Relaxed structures from a DFT study of a free-standing (001) film of 10 cation layers cut from α-PbO2-type (Pbcn) GeO2; indexed on a 4.3 × 5.3 × 4.8 Å cell, bare

They can include metastable forms, forms that only their symmetry keeps from distorting, and reference structures, such as a clean host or a free molecule. Many lattices were held, and may come from another functional. Learned potentials proposed many of the starting structures, and made any amorphous part.

A film (20 Ge and 40 O atoms), relaxed in r2SCAN+rVV10:
60
Lattice="4.3053 0 0 0 5.3237 0 0 0 37.6" pbc="T T F"
O 3.598 1.901 7.049
O 3.687 4.563 6.993
Ge 4.187 0.579 8.044
Ge 4.22 3.223 8.023
O 1.128 1.9 8.712
O 0.915 4.571 8.908
O 3.195 0.536 9.621
O 3.27 3.208 9.629
Ge 2.124 1.871 10.337
Ge 4.285 4.519 10.531
O 0.967 0.646 11.239
O 1.187 3.283 11.235
O 3.136 2.065 11.997
O 3.287 4.734 12.051
Ge 4.29 0.875 12.834
Ge 2.152 3.481 12.833
O 0.997 4.726 13.632
O 1.146 2.069 13.654
O 3.303 0.609 14.408
O 3.154 3.261 14.407
Ge 2.154 1.825 15.228
Ge 0.005 4.487 15.21
O 1.003 0.602 16.033
O 1.153 3.266 16.035
O 3.156 2.065 16.795
O 3.307 4.726 16.788
Ge 0.001 0.84 17.606
Ge 2.155 3.507 17.608
O 1.152 2.063 18.42
O 1.002 4.726 18.422
O 3.303 0.6 19.178
O 3.154 3.264 19.18
Ge 2.15 1.82 19.992
Ge 4.304 4.486 19.994
O 0.998 0.601 20.812
O 1.149 3.262 20.804
O 3.152 2.061 21.565
O 3.302 4.725 21.567
Ge 4.301 0.839 22.39
Ge 2.151 3.502 22.372
O 1.152 2.065 23.193
O 1.002 4.718 23.191
O 3.159 3.258 23.945
O 3.308 0.6 23.967
Ge 2.153 1.846 24.767
Ge 0.015 4.451 24.765
O 1.018 0.592 25.548
O 1.169 3.261 25.603
O 3.118 2.043 26.365
O 3.339 4.68 26.361
Ge 0.02 0.807 27.068
Ge 2.182 3.455 27.262
O 1.036 2.118 27.971
O 1.111 4.79 27.978
O 3.39 0.756 28.692
O 3.178 3.426 28.888
Ge 0.086 2.104 29.576
Ge 0.118 4.748 29.556
O 0.618 0.764 30.607
O 0.708 3.426 30.55

A film (20 Ge and 40 O atoms), relaxed in r2SCAN+rVV10:
60
Lattice="4.3053 0 0 0 5.3237 0 0 0 37.5" pbc="T T F"
O 3.493 1.889 7.041
O 3.584 4.551 6.984
Ge 4.082 0.567 8.037
Ge 4.115 3.211 8.015
O 1.022 1.889 8.705
O 0.81 4.559 8.9
O 3.089 0.524 9.613
O 3.164 3.197 9.621
Ge 2.019 1.859 10.33
Ge 4.18 4.507 10.523
O 0.861 0.634 11.231
O 1.081 3.271 11.227
O 3.029 2.053 11.989
O 3.18 4.722 12.043
Ge 4.183 0.862 12.826
Ge 2.044 3.47 12.825
O 1.038 2.058 13.646
O 0.889 4.715 13.625
O 3.194 0.599 14.4
O 3.044 3.251 14.399
Ge 2.044 1.815 15.22
Ge 4.199 4.478 15.202
O 0.892 0.592 16.025
O 1.043 3.256 16.026
O 3.045 2.055 16.787
O 3.197 4.716 16.779
Ge 4.195 0.831 17.597
Ge 2.044 3.497 17.598
O 1.041 2.054 18.411
O 0.892 4.716 18.412
O 3.194 0.592 19.17
O 3.044 3.255 19.17
Ge 2.04 1.813 19.983
Ge 4.196 4.475 19.984
O 0.889 0.592 20.799
O 1.042 3.254 20.799
O 3.043 2.053 21.556
O 3.194 4.714 21.557
Ge 4.19 0.831 22.372
Ge 2.047 3.492 22.372
O 1.039 2.054 23.18
O 0.894 4.716 23.18
O 3.188 0.586 23.948
O 3.05 3.248 23.948
Ge 2.025 1.81 24.755
Ge 4.214 4.472 24.755
O 0.873 0.599 25.567
O 1.059 3.261 25.567
O 3 2.008 26.356
O 3.238 4.669 26.356
Ge 4.153 0.805 27.157
Ge 2.083 3.468 27.157
O 0.89 2.147 27.908
O 1.04 4.809 27.909
O 3.384 0.592 28.851
O 2.852 3.253 28.852
Ge 1.576 2.26 29.589
Ge 0.352 4.922 29.59
O 1.295 0.811 30.515
O 0.634 3.473 30.516
